Computed values

When AuIr₂ (#139) is calculated with r²SCAN, the resistivity at 300 K is 13.9 μΩ cm.

We ran mBEEF on ScGe2 (Cmcm) (+2% biaxial strain in the (001) plane, other dimensions held) (remark: doubtful: the cell isn't fully relaxed) and found that its density of states within about 0.2 eV of the Fermi level is 0.406 states/eV per atom, its energy relative to the unstrained cell is 9.557 meV/atom and its mean in-plane stress, positive in tension is 3.501 GPa.

When CoZr₂ (#139) (constrained to the Ti₂Co lattice) is calculated with r2SCAN+SOC, the density of states within about 0.2 eV of the Fermi level is 0.831 states/eV per atom.

We ran r²SCAN on BeSiP2 (I-42d) and found that its energy of formation is -0.45 eV per atom.

We ran MACE-MPA-0 (machine-learned potential) on Ag₃CuNi (#8) (at 4 GPa) and found that its lowest optical phonon at the zone centre (negative if imaginary) is 99.60 cm⁻¹.

When NiRuW₂ (#25) is calculated with SOGGA11, the density of states within about 0.2 eV of the Fermi level is 0.952 states/eV per atom and the mean Fermi velocity is 3.416 10⁵ m/s.

We ran PBE0 on Rb2BeO2 (I4/mmm) and found that its theoretical smallest direct gap is 4.819 eV.

When HfSi₂GeO₈ (#65) is calculated with GGA-PBEsol, the energy of formation is -2.63 eV per atom.

We ran r²SCAN on zinc blende gallium nitride (biaxially strained by -1.6% in the (001) plane) and found that its density is 6.171 g/cm³, its mean distance to the nearest neighbour is 1.942 Å, its shortest distance from Ga to its first shell of neighbours is 1.942 Å, its longest distance from Ga to its first shell of neighbours is 1.942 Å and its strain normal to the (001) plane is 1.706 %. As measured, unstrained GaN (zincblende, F-43m) has a density of 6.095 g/cm³.

We ran PET-OMat-S (machine-learned potential) on TiNb₃C₂Ge₂ (#156) and found that its elastic constant C44 is 144.8 GPa, its Poisson's ratio (Hill average) is 0.258, its longitudinal speed of sound in a polycrystal is 6.728 km/s, its transverse speed of sound in a polycrystal is 3.841 km/s and its elastic Debye temperature is 524.0 K.

We ran WC on Hf4PdAg (Cmmm) and found that its density of states within about 0.2 eV of the Fermi level is 0.519 states/eV per atom.

When molybdenum mononitride (#194) ([0001] axis strained uniaxially by -0.75%) is calculated with GGA-PBEsol, the resistivity from phonons at 300 K (in the basal plane) is 11.15 μΩ cm, the resistivity from phonons at 300 K (along c) is 44.20 μΩ cm, the electron-phonon coupling constant λ is 0.638 and the electrons' mean free path at 300 K is 5.427 nm.

When TiSHI (#160) is calculated with PBEsol+DMFT, the largest lasting moment of a d shell in the paramagnet is 0.054 μB and the largest instantaneous moment of a d shell is 1.524 μB.

When CaAg3Ga2 (Cmmm) (+2% biaxial strain in the (001) plane) is calculated with optB88-vdW, the density of states within about 0.2 eV of the Fermi level is 0.372 states/eV per atom.

We ran SevenNet-0 (machine-learned potential) on In₂ZnS₂Se₂ (#5) and found that its energy of formation is -0.62 eV per atom.

When RuZr₂Ge (#11) is calculated with GGA-PBEsol, the volume is 18.4 Å³ per atom.